{"compound": "TlGdBeF6", "space_group": "P21/m, #11", "method": "r2SCAN", "DOS effective mass m_d* of the conduction band [m_e]": 44, "N_C (300 K) [cm^-3]": 7.3e+21, "CB1–CB2 separation within the CBM spin channel [eV]": 0.00, "separation between E_c↑ and E_c↓ [eV]": 0.52, "effective mass of a hole (m*_h) [m_e]": 3.2, "hole density-of-states effective mass [m_e]": 5.8}
{"compound": "BiCoO3", "space_group": "Pnma, #62", "method": "r2SCAN+U", "DOS effective mass m_d* of the conduction band [m_e]": 9.6, "N_C (300 K) [cm^-3]": 7.5e+20, "CB1–CB2 separation within the CBM spin channel [eV]": 0.00, "effective mass of a hole (m*_h) [m_e]": 1.5, "hole density-of-states effective mass [m_e]": 2.7, "N_V (300 K) [cm^-3]": 1.1e+20}
{"compound": "Sr3As14", "space_group": "P21/c, #14", "method": "r2SCAN+rVV10", "DOS effective mass m_d* of the conduction band [m_e]": 1.2, "N_C (300 K) [cm^-3]": 3.2e+19, "energy separation between the two lowest conduction bands [eV]": 0.04, "effective mass of a hole (m*_h) [m_e]": 0.97, "hole density-of-states effective mass [m_e]": 1.4, "N_V (300 K) [cm^-3]": 4.3e+19}
{"compound": "Cs3KNa2Bi2", "space_group": "P3m1, #156", "method": "r2SCAN+rVV10", "DOS effective mass m_d* of the conduction band [m_e]": 0.14, "N_C (300 K) [cm^-3]": 1.3e+18, "energy separation between the two lowest conduction bands [eV]": 1.51, "effective mass of a hole (m*_h) [m_e]": 2.9, "hole density-of-states effective mass [m_e]": 6.0, "N_V (300 K) [cm^-3]": 3.7e+20}
{"compound": "Rb2SmPuTe4", "space_group": "P2/m", "method": "r2SCAN+rVV10", "DOS effective mass m_d* of the conduction band [m_e]": 14, "N_C (300 K) [cm^-3]": 1.3e+21, "CB1–CB2 separation within the CBM spin channel [eV]": 0.00, "effective mass of a hole (m*_h) [m_e]": 0.96, "hole density-of-states effective mass [m_e]": 1.1, "N_V (300 K) [cm^-3]": 3e+19}
{"compound": "FeV2S4", "space_group": "P1, #1", "method": "r2SCAN", "DOS effective mass m_d* of the conduction band [m_e]": 2.4, "N_C (300 K) [cm^-3]": 9.1e+19, "CB1–CB2 separation within the CBM spin channel [eV]": 0.01, "separation between E_c↑ and E_c↓ [eV]": 0.10, "effective mass of a hole (m*_h) [m_e]": 2.1, "hole density-of-states effective mass [m_e]": 3.3}
{"compound": "RbBaGaF6", "space_group": "P-31c, #163", "method": "r2SCAN", "DOS effective mass m_d* of the conduction band [m_e]": 0.53, "N_C (300 K) [cm^-3]": 9.6e+18, "energy separation between the two lowest conduction bands [eV]": 1.66, "effective mass of a hole (m*_h) [m_e]": 6.8, "hole density-of-states effective mass [m_e]": 14, "N_V (300 K) [cm^-3]": 1.4e+21}
{"compound": "Cs2NaRhCl6", "space_group": "Fm-3m, #225", "method": "r2SCAN+rVV10", "DOS effective mass m_d* of the conduction band [m_e]": 1.7, "N_C (300 K) [cm^-3]": 5.6e+19, "energy separation between the two lowest conduction bands [eV]": 0.63, "effective mass of a hole (m*_h) [m_e]": 4.8, "hole density-of-states effective mass [m_e]": 16, "N_V (300 K) [cm^-3]": 1.6e+21}
{"compound": "C6H4BrClO", "space_group": "P21/c", "method": "r2SCAN+rVV10", "DOS effective mass m_d* of the conduction band [m_e]": 3.5, "N_C (300 K) [cm^-3]": 1.7e+20, "energy separation between the two lowest conduction bands [eV]": 0.00, "effective mass of a hole (m*_h) [m_e]": 4.1, "hole density-of-states effective mass [m_e]": 4.4, "N_V (300 K) [cm^-3]": 2.3e+20}
{"compound": "C16H11F3N2O3", "space_group": "P-1, #2", "method": "r2SCAN+rVV10", "DOS effective mass m_d* of the conduction band [m_e]": 15, "N_C (300 K) [cm^-3]": 1.4e+21, "energy separation between the two lowest conduction bands [eV]": 0.00, "effective mass of a hole (m*_h) [m_e]": 17, "hole density-of-states effective mass [m_e]": 13, "N_V (300 K) [cm^-3]": 1.2e+21}
{"compound": "Sr2BiPuO6", "space_group": "C2/m, #12", "method": "r2SCAN", "DOS effective mass m_d* of the conduction band [m_e]": 31, "N_C (300 K) [cm^-3]": 4.2e+21, "CB1–CB2 separation within the CBM spin channel [eV]": 0.40, "effective mass of a hole (m*_h) [m_e]": 7.0, "hole density-of-states effective mass [m_e]": 7.5, "N_V (300 K) [cm^-3]": 5.1e+20}
{"compound": "RbNa2AsS4", "space_group": "I-42m, #121", "method": "r2SCAN+rVV10", "DOS effective mass m_d* of the conduction band [m_e]": 0.78, "N_C (300 K) [cm^-3]": 1.7e+19, "energy separation between the two lowest conduction bands [eV]": 2.26, "effective mass of a hole (m*_h) [m_e]": 2.3, "hole density-of-states effective mass [m_e]": 4.5, "N_V (300 K) [cm^-3]": 2.4e+20}